Simulation summary

## TaRuCoMg in F-43m
PBEsol results
volume per atom: 14.1 Å^3/atom